Simulation summary

r²SCAN molecular dynamics run on HCl-modified H:Si(100)-(2×1) (5.1 added HCl/nm², originally one H per dimer atom), recoil ejection of SiCl3 from the surface, single trajectory, recoil energy 4.402 eV, whole SiCl3 group kicked along the outward surface normal, 1 Si–Si bond to the surface, group's Si atom 1.07 Å below the topmost atom, 1.18 nm² cell, 0 K finished: magnetic moment within the SiCl3's atomic spheres (at 20.59 fs) = 0.00 μB, magnetic moment within the SiCl3's atomic spheres (at 44.79 fs) = 0.00 μB, magnetic moment within the SiCl3's atomic spheres (at 73.39 fs) = 0.00 μB, magnetic moment within the SiCl3's atomic spheres (at 112.99 fs) = 0.00 μB, magnetic moment within the SiCl3's atomic spheres (at 194.39 fs) = 0.52 μB